Ir(Me-amd)(CO)2 adsorbed on Ir(111) precovered with 7.4 O per nm², 1.61 nm² cell, Me-amd: N,N'-dimethylacetamidinate | rev-vdW-DF2 | Ir–C bond length in the adsorbate 1.88 Å | C–O bond length in the adsorbate 1.15 Å